Computed values

According to r2SCAN meta-GGA, V2Cu3Sb4 (P6_3/mmc) has an average QTAIM atomic volume of V of 11.1 Å^3, an average QTAIM atomic volume of Cu of 14.1 Å^3 and an average QTAIM atomic volume of Sb of 25.8 Å^3.
According to r2SCAN meta-GGA, Hf6MoPd (I4/mmm) has an average QTAIM atomic volume of Hf of 19.4 Å^3, an average QTAIM atomic volume of Mo of 22.4 Å^3 and an average QTAIM atomic volume of Pd of 22.2 Å^3.
According to r2SCAN meta-GGA, La2Pd3PtGe4 (P-4m2) has an average QTAIM atomic volume of La of 21.5 Å^3, an average QTAIM atomic volume of Pd of 20.0 Å^3, an average QTAIM atomic volume of Pt of 22.7 Å^3 and an average QTAIM atomic volume of Ge of 17.3 Å^3.
At the r2SCAN meta-GGA level, BaLaGa4 (Immm) shows an average QTAIM atomic volume of Ba of 27.6 Å^3, an average QTAIM atomic volume of La of 26.0 Å^3 and an average QTAIM atomic volume of Ga of 25.9 Å^3.
According to r2SCAN meta-GGA, ZrTiFe4 (F-43m) has an average QTAIM atomic volume of Zr of 14.2 Å^3, an average QTAIM atomic volume of Ti of 11.4 Å^3 and an average QTAIM atomic volume of Fe of 14.8 Å^3.
At the r2SCAN meta-GGA level, ZrPdAg (P6_3/mmc) shows an average QTAIM atomic volume of Zr of 13.9 Å^3, an average QTAIM atomic volume of Pd of 21.4 Å^3 and an average QTAIM atomic volume of Ag of 19.0 Å^3.
According to r2SCAN meta-GGA, Gd4BC2Br3 (P21/m) has an average QTAIM atomic volume of Gd of 17.3 Å^3, an average QTAIM atomic volume of B of 10.4 Å^3, an average QTAIM atomic volume of C of 18.0 Å^3 and an average QTAIM atomic volume of Br of 32.8 Å^3.
At the r2SCAN+rVV10 level, C9H11BBrF4FeO2Sb (P-1) shows an average QTAIM atomic volume of Fe of 10.0 Å^3, an average QTAIM atomic volume of Sb of 19.4 Å^3, an average QTAIM atomic volume of H of 6.0 Å^3, an average QTAIM atomic volume of B of 1.0 Å^3, an average QTAIM atomic volume of C of 10.9 Å^3 and an average QTAIM atomic volume of O of 19.2 Å^3.
At the r2SCAN+rVV10 level, C14H12N2O8 (P-1) shows an average QTAIM atomic volume of C of 8.2 Å^3, an average QTAIM atomic volume of H of 3.7 Å^3, an average QTAIM atomic volume of O of 16.2 Å^3 and an average QTAIM atomic volume of N of 12.6 Å^3.
At the r2SCAN+rVV10 level, C13H19N3O2 (P2_1) shows an average QTAIM atomic volume of C of 8.1 Å^3, an average QTAIM atomic volume of H of 6.8 Å^3, an average QTAIM atomic volume of O of 13.7 Å^3 and an average QTAIM atomic volume of N of 12.5 Å^3.
According to r2SCAN meta-GGA, vaterite CaCO3 (C2/c) has an average QTAIM atomic volume of Ca of 12.0 Å^3, an average QTAIM atomic volume of C of 3.0 Å^3 and an average QTAIM atomic volume of O of 15.8 Å^3.
According to r2SCAN meta-GGA, Ce(BH4)3 (Fm-3c) has an average QTAIM atomic volume of Ce of 18.7 Å^3, an average QTAIM atomic volume of B of 3.6 Å^3 and an average QTAIM atomic volume of H of 10.1 Å^3.
According to r2SCAN+rVV10, HgSbAs (P3m1) has an average QTAIM atomic volume of Hg of 27.3 Å^3, an average QTAIM atomic volume of Sb of 25.8 Å^3 and an average QTAIM atomic volume of As of 23.9 Å^3.
According to r2SCAN+rVV10, KSrPmCl6 (P-31c) has an average QTAIM atomic volume of K of 22.0 Å^3, an average QTAIM atomic volume of Sr of 19.0 Å^3, an average QTAIM atomic volume of Pm of 17.9 Å^3 and an average QTAIM atomic volume of Cl of 37.7 Å^3.
According to r2SCAN+rVV10, KNaPt(CN)4·3H2O (Cc) has an average QTAIM atomic volume of H of 2.1 Å^3.
At the r2SCAN meta-GGA level, Sc4TiAl3 (P4/mmm) shows an average QTAIM atomic volume of Sc of 13.1 Å^3, an average QTAIM atomic volume of Ti of 21.2 Å^3 and an average QTAIM atomic volume of Al of 28.4 Å^3.